Computed values

Q: What does PBEsol on r2SCAN+rVV10 geometries give for a free-standing (001) film of 6 cation layers cut from tetragonal (P42/nmc) HfO2 (indexed on a 3.6 × 3.6 × 5.2 Å cell, with 1 HF taken up on each face per 25 Å² cell) (remark: not checked against measurements; the film left that phase as it relaxed, and what it became depends on the search; the bare film is only metastable)?
A: The E$_{ads}$ per HF on the clean slab (negative if exothermic) is -2.673 eV.

Q: What does HSE06 on r2SCAN+rVV10 geometries give for a free-standing (011) slab of polar orthorhombic (Pca21) Hf$_{0.5}$Zr$_{0.5}$O$_{2}$ with 6 cation layers (polar axis c, Hf and Zr in alternate planes, with 3 H2O taken up on each face and 1 × (H⁺ taken off on the positive face and H⁺ added on the negative face) per 37 Å² cell) (remark: not checked against measurements; the bare film is only metastable)?
A: The cumulative H$_{2}$O adsorption energy per cell on the initially bare film (negative if energetically favoured) is -8.461 eV.